DFT results

Task: estimate the r2SCAN meta-GGA result for SnSi7 [R3, rhombohedral].
Answer: computed gap between filled and empty levels 0.000 eV

Q: What does WC give for a neutral vacant nitrogen site (next to 6 Sc) in Sc3AlN4 [P4/mmm, tetragonal] (32-atom host supercell)?
A: The computed gap between filled and empty levels is 0.000 eV.